First-principles data

Formula & Case & Theory & Remark & Result \\
\hline
OH-terminated amorphous SiO₂ (4.1 OH/nm²) & reaction O-H* + O-PCl2* → (O)2PCl* + HCl (later ligand exchange; following O-H* + PCl3 → O-PCl2* + HCl; the grafted P is bonded to one O of the surface), 1.45 nm² surface cell & transition-state theory on rev-vdW-DF2//r2SCAN+rVV10 & r2SCAN+rVV10 missed its lab check on barriers; one patch of a glass that a learned potential made & log10 k (k in s⁻¹) at 100 °C -1.3; log10 k (k in s⁻¹) at 200 °C 1.5; log10 k (k in s⁻¹) at 300 °C 3.4; log10 k (k in s⁻¹) at 400 °C 4.7 \\
β-Si3N4(0001) with 6.0 NH2 and 6.0 NH per nm² & reaction Si-N-H* + Si2Cl6 → Si-N-Si(SiCl3)Cl2* + HCl (next cycle's ligand exchange; following N-H* + SiCl4 → N-SiCl3* + HCl and then N-SiCl3* + NH3 → N-SiCl2(NH2)* + HCl and then N-SiCl2(NH2)* + NH3 → N-SiCl(NH2)2* + HCl and then N-SiCl(NH2)2* + NH3 → N-Si(NH2)3* + HCl; the grafted Si is bonded to one NH of the surface; SiCl3 = trichlorosilyl), 1.50 nm² cell & transition-state theory on HSE06-D3(BJ)//r2SCAN+rVV10 with a ωB97M-V cluster correction & r2SCAN+rVV10 missed its lab check on barriers; the products lie above the transition state & log10(k/s⁻¹) from the adsorbed state at 100 °C 9.3; log10(k/s⁻¹) from the adsorbed state at 200 °C 10.3; log10(k/s⁻¹) from the adsorbed state at 300 °C 10.9; log10(k/s⁻¹) from the adsorbed state at 400 °C 11.3 \\
slab of Ge(110) whose top-layer atoms are each capped with one H & etch step (*Ge)(*GeH)2GeH + HF(g) + H2O(g) → (*GeH)2GeHF + *GeH + H2O(g) (HF breaking the Ge-Ge back bond, with H2O as the proton's relay), 1.36 nm² surface cell & transition-state theory on rev-vdW-DF2//r2SCAN+rVV10 & r2SCAN+rVV10 missed its lab check on barriers; this method's largest rise lies between other states & log10(k/s⁻¹) for barrier crossing from the adsorbed state at 25 °C -13.9; log10(k/s⁻¹) for barrier crossing from the adsorbed state at 250 °C -3.7; log10(k/s⁻¹) for barrier crossing from the adsorbed state at 600 °C 1.6 \\